Simulation summary

According to optB88-vdW, a (110)-oriented surface of cubic Pt2ScY (space group #225) (7.1 Å thick film) has a work function of 3.75 eV.

At the r2SCAN+SOC level, the (110) surface of Ta4W3Mo4 (space group C2/m) (4.4 Å film) shows a work function of 4.48 eV.